{"formula": "BaCu2InSe4", "sg": "I-42m", "xc": "GGA-PBEsol", "average volume per atom [Å3/atom]": 24.5}
{"formula": "Nb5Ir7", "sg": "Pmm2", "case": "Ta substituting for Nb (site 2 of 3), 20% Ta", "xc": "TM", "density of electronic states g(E) within roughly 0.4 eV on either side of the Fermi level [states/eV per atom]": 0.789}